Compound & Symmetry & Functional & Result \\
\hline
Sn$_2$Si & P2$_1$/m & DFT-r2SCAN & formation energy per atom 0.06 eV atom⁻¹ \\
LiSiBO$_4$ & Pc & DFT-r2SCAN & theoretical bandgap 7.29 eV \\
ZrGe$_2$N$_4$ & Pnma & DFT-r2SCAN & net spin moment 0.00 Bohr magnetons per atom \\
Y$_5$C$_3$P & C2/m & DFT-r2SCAN & net spin moment 0.00 Bohr magnetons per atom \\